Within GGA-PBEsol, Rb2SF4Cl2 (space group I4/m) is found to have a density of 2.682 g/cm3, a mean nearest-neighbour distance of 2.169 Å, a unit-cell parameter a of 6.834 Å, a c-axis lattice parameter of 9.276 Å and a mean Rb-site bond distance (CN = 4) of 2.814 Å.
Within HSE06 hybrid DFT, monoclinic La4Ti4SiGeO18 (space group Cm) is found to have a density of 5.352 g/cm3, a mean nearest-neighbour distance of 1.875 Å, a unit-cell parameter a of 17.02 Å, a b-axis lattice constant of 5.770 Å, a c-axis lattice parameter of 7.692 Å and a β angle of the conventional unit cell of 111.1 °.
tetragonal MgMoAu2 (space group P4/mmm) was studied in r2SCAN meta-GGA, where its density equals 12.85 g/cm3, its mean nearest-neighbour distance equals 2.857 Å, its unit-cell parameter a equals 2.857 Å, its c-axis lattice parameter equals 8.140 Å and its mean Au-site bond distance (CN = 12) equals 2.864 Å.
hexagonal La3CdAl3Ge2 (space group P-62m) was studied in r2SCAN meta-GGA, where its density equals 5.840 g/cm3, its mean nearest-neighbour distance equals 2.939 Å, its unit-cell parameter a equals 7.441 Å, its c-axis lattice parameter equals 4.480 Å and its mean Cd-site bond distance (CN = 9) equals 2.929 Å.
Li2Hg2TeSe (space group C2/m) was studied in r2SCAN meta-GGA, where its density equals 6.470 g/cm3, its mean nearest-neighbour distance equals 2.600 Å, its unit-cell parameter a equals 19.36 Å, its b-axis lattice constant equals 4.713 Å, its c-axis lattice parameter equals 7.529 Å and its β angle of the conventional unit cell equals 111.7 °.
monoclinic Y4O4I3Br (space group Cm) was studied in r2SCAN+D3(BJ), where its density equals 5.297 g/cm3, its mean nearest-neighbour distance equals 2.525 Å, its unit-cell parameter a equals 21.27 Å, its b-axis lattice constant equals 3.885 Å, its c-axis lattice parameter equals 6.716 Å and its β angle of the conventional unit cell equals 95.91 °.
Within r2SCAN meta-GGA, cubic ZrNiCuAl (space group F-43m) (+1.5% biaxial strain in the (001) plane) is found to have a density of 6.818 g/cm3, a mean nearest-neighbour distance of 2.670 Å, a shortest Cu–X distance (X in the first shell) of 2.670 Å, a longest Cu–X distance (X = first-shell neighbor) of 2.670 Å and an out-of-plane strain normal to (001) of -1.730 %.
tetragonal TaMo7 (space group P4/mmm) was studied in r2SCAN meta-GGA, where its density equals 11.14 g/cm3, its mean nearest-neighbour distance equals 2.738 Å, its unit-cell parameter a equals 4.476 Å, its c-axis lattice parameter equals 6.346 Å and its mean Ta-site bond distance (CN = 8) equals 2.755 Å.